Formula & Method & Remark & σ[ε(+1/-1)] across samples (lowest-energy site for each q, only the hydride for q = -1) [eV] \\
\hline
interstitial hydrogen in amorphous indium gallium zinc oxide (In:Ga:Zn = 2:1:2) & DD-PBE0 & a learned potential made the glass; not checked against measurements & 0.07 \\